Calculated properties

formula & symmetry & theory & bulk modulus B$_{0}$ [GPa] \\
\hline
Li$_{4}$SSe & R-3m & GGA-PBE & 38 \\